Within PBE0-D3(BJ), the gas-phase reaction YCp2Ph → YCp2 + Ph is found to have an Y-C bond length to the leaving ligand in the reactant of 2.326 Å, a total Mayer-Wiberg bond order to the leaving ligand of 0.68, a relaxed stretching force constant of the bond being broken of 157 N/m, a Bader charge of the leaving ligand in the reactant of -0.68 e and an unrelaxed electronic dissociation energy of 359 kJ/mol. the gas-phase reaction YCp2(nPr) → YCp2 + nPr was studied in PBE0-D3(BJ), where its Y-C bond length to the leaving ligand in the reactant equals 2.359 Å, its total Mayer-Wiberg bond order to the leaving ligand equals 0.69, its relaxed stretching force constant of the bond being broken equals 142 N/m, its Bader charge of the leaving ligand in the reactant equals -0.62 e and its unrelaxed electronic dissociation energy equals 317 kJ/mol. Within PBE0-D3(BJ), the gas-phase reaction YPh3 → YPh2 + Ph is found to have an Y-C bond length to the leaving ligand in the reactant of 2.310 Å, a total Mayer-Wiberg bond order to the leaving ligand of 0.72, a relaxed stretching force constant of the bond being broken of 166 N/m, a Bader charge of the leaving ligand in the reactant of -0.68 e and an unrelaxed electronic dissociation energy of 353 kJ/mol.